Calculations on As incorporated on the O sublattice in monoclinic hafnium dioxide [P21/c] (at the O site with 3 Hf neighbors (average distance 2.08 Å), spin moment 0 μB in the +1 charge state and 1 μB in the 0 charge state) with r2SCAN + one-dimensional multiphonon theory with HSE06 coupling (remark: it has rearranged away from the named sites; a lower electronic state was found; one charge is never the lowest (negative U); from an extrapolated curve; near or past the s-wave limit, so it only shows fast capture; depends on where the coupling is taken; such values missed their lab check badly, and real capture can be far faster) yield a direct multiphonon electron capture cross-section at 300 K, charge state +1 of 1.3e-13 cm². Calculations on a lone copper adatom at an A step on Cu(111) whose edge has tantalum in every second site with RPBE (remark: the same calculation in r2SCAN+rVV10 missed its lab check on metal adatoms; the added element's arrangement is assumed) yield an adsorption energy at the base of the step, with respect to an isolated atom (negative means binding) of -3.096 eV. Calculations on the reaction SiH2(OH)-SiH2SiH3 + HF (Si-Si cleavage, aqueous, Si cluster model) (explicit solvation by 3 further H2O, 1 mol dm⁻³ etchant, by an associative mechanism) with LC-ωPBE-D3(BJ)/SMD//B3LYP-D4 (remark: this method missed its lab check; the change with temperature is unreliable) yield a log10 of the pseudo-first-order Eyring rate constant per bond in s⁻¹ at 80 °C and 1 mol/L etchant of -2.5. With CCSD(T)//PBE0-D3(BJ), we obtain for the gas-phase reaction GeBr4 + H2S → GeBr3(SH) + HBr (remark: not checked against measurements; the barrier from the reactants' complex may be much higher) a one-step activation enthalpy at 298 K relative to the separated reactants of 137.3 kJ/mol.